When CaAg₂ intermetallic [#74] (single-crystalline, (010) top surface, I ∥ [100], specularity parameter p = 0 at all surfaces) is calculated with r2SCAN + a Boltzmann size-effect model (remark: not checked against measurements; its bulk resistivity comes from a calculation that missed its lab check), the 295 K resistivity of a 5 nm-thick film is 13.0 μΩ cm, the 295 K resistivity of a 10 nm-thick film is 9.50 μΩ cm and the 295 K resistivity of a 20 nm-thick film is 7.57 μΩ cm.
We ran r2SCAN + a Boltzmann size-effect model on Ta₃B₄ (tantalum boride) [#71] ((100) single crystal, in-plane transport perpendicular to [010], fully diffuse surface scattering (p = 0)) (remark: not checked against measurements; its bulk resistivity comes from a calculation that missed its lab check) and found that its 295 K resistivity of a 5 nm-thick film is 23.5 μΩ cm, its 295 K resistivity of a 10 nm-thick film is 17.4 μΩ cm and its 295 K resistivity of a 20 nm-thick film is 14.2 μΩ cm.
When CaNiIn₄ intermetallic [#63] (single-crystalline, (100) top surface, I ∥ [001], specularity parameter p = 0 at all surfaces) is calculated with r2SCAN + a Boltzmann size-effect model (remark: not checked against measurements; its bulk resistivity comes from a calculation that missed its lab check), the 295 K resistivity of a 5 nm-thick film is 35.6 μΩ cm, the 295 K resistivity of a 10 nm-thick film is 25.9 μΩ cm and the 295 K resistivity of a 20 nm-thick film is 20.5 μΩ cm.
We ran r2SCAN + a Boltzmann size-effect model on LiIr₃ intermetallic [#44] (single-crystalline, (010) top surface, I ∥ [100], specularity parameter p = 0 at all surfaces) (remark: not checked against measurements; its bulk resistivity comes from a calculation that missed its lab check) and found that its 295 K resistivity of a 5 nm-thick film is 11.5 μΩ cm, its 295 K resistivity of a 10 nm-thick film is 10.3 μΩ cm and its 295 K resistivity of a 20 nm-thick film is 9.63 μΩ cm.